compound & system & functional & remark & E_B(C 1s) (adsorbate-free surface E_vac = 0, calibrated to one experimental line) [eV] \\
\hline
(101)-oriented α-cristobalite SiO₂ with a single-silanol surface concentration of 4.9 × 10¹⁴ cm⁻² & C atom (in a molecule with no bond to the surface; bonded to 3 H and C; one of 2 alike) of intact adsorbed acetone, θ = 0.61 nm⁻² & PBEsol ΔSCF on r2SCAN+rVV10 geometries & its lab check passed, but had no case like this & 291.13 \\